Simulation summary

| compound | space group | system | functional | result |
|---|---|---|---|---|
| La2OS2 | Pnma | - | PBEsol | ΔH_f -2.73 eV per atom |
| ordered Cd0.2Hg0.8S | Imm2 | (100) facet, film thickness 4.2 Å | LDA | computed bandgap 1.41 eV |